crystal  space group  functional  remark  result
LiMnN  P4/nmm, #129  r²SCAN  -  largest site-resolved magnetic moment 3.37 Bohr magnetons; magnetization 0.00 T
Ba₃Ni₂O₅  Immm, #71  r2SCAN+U  -  net spin moment 0.00 μB per atom
Cr₄Sb₂P₃  C2/m, #12  r2SCAN+rVV10  the magnetic order is undecided  net spin moment 0.64 μB per atom
Lu3InC  Pm-3m  r²SCAN  -  atomic volume 21.5 Å³ per atom
Ru₃WO₈  Immm, #71  r²SCAN  -  crystal density 7.90 g cm⁻³; energy above the convex hull of competing phases 33 meV per atom; atomization energy per atom 5.62 eV per atom; total density of states (TDOS) at EF 0.27 per eV per atom
Si2Sb3  C2/c  r2SCAN+rVV10  -  crystal density 5.18 g cm⁻³; energy above the convex hull of competing phases 48 meV per atom; atomization energy per atom 3.56 eV per atom; total density of states (TDOS) at EF 0.06 per eV per atom
PNO5  P-1  r2SCAN+rVV10  -  formation energy -1.17 eV per atom
Al2VO4  C2  HSE  the magnetic order is undecided  net spin moment 0.00 μB per atom